Simulation summary

ThNTe (space group I4/mmm)
functional: r2SCAN+rVV10
ΔHf: -1.71 eV per atom

ThUAl4 (space group F-43m)
functional: r2SCAN
ΔHf: -0.38 eV per atom

PtSe (space group R-3m)
functional: r2SCAN+rVV10
ΔHf: -0.32 eV per atom

Rh2Al2ZnO7 (space group P-1)
functional: r2SCAN
ΔHf: -1.96 eV per atom

ScB6S4 (space group R-3)
functional: r2SCAN
ΔHf: -0.65 eV per atom

PtHg (space group P4/mmm)
functional: PBE
ΔHf: 0.03 eV per atom

Fe8Be4Si4H (space group Pm), no spin
functional: r2SCAN
ΔHf: -0.08 eV per atom

Ba2InN (space group P21/m)
functional: r2SCAN+rVV10
ΔHf: -0.61 eV per atom